With RPBE, we obtain for a single Ir adatom at a close-packed step of Cu(100) (remark: the same calculation in r2SCAN+rVV10 missed its lab check on barriers; the adatom is metastable, as it's lower once it enters or rearranges the surface) a terrace migration energy for hopping, upper terrace of 1.106 eV, a hop barrier for an adatom attached at the step's foot, moving along the step of 0.542 eV, a descent saddle-point energy for the hop mechanism, relative to the upper-edge adsorption site of 1.667 eV, an excess energy of the hop-down transition state over the terrace-hop transition state of 0.551 eV, a step-down diffusion barrier via atomic exchange, relative to the upper-edge site of 0.435 eV and a step-edge (Ehrlich–Schwoebel) barrier for interlayer exchange, descent saddle minus terrace saddle of -0.681 eV.